compound & symmetry & system & measured & theory & remark & result \\
\hline
Ba$_2$NbSnO$_6$ & #123 & - & - & r²SCAN & doubtful & electronic density of states near the Fermi level (within about 0.2 eV) 0.116 states/eV per atom \\
Cd$_2$SnSiO$_6$ & #146 & (10$\bar{1}$0) in-plane biaxial strain of -3.6% & - & HSE06@PBE & - & calculated minimum direct band gap 3.490 eV \\
γ-CuI & #216 & (111) in-plane biaxial strain of +1% & unstrained CuI (marshite, γ, sphalerite type, F-43m): density 5.68 g/cm³ & GGA-PBE & - & theoretical density 5.478 g cm⁻³; d$_{max}$ from I to its first coordination shell 2.659 angstrom \\
Ta$_6$MnCoC$_8$ & #12 & (100) in-plane biaxial strain of +2% & - & MACE-MPA-0 (machine-learned potential) & - & E$_{strain}$ 10.71 meV atom⁻¹; mean in-plane stress (negative in compression) 8.104 GPa \\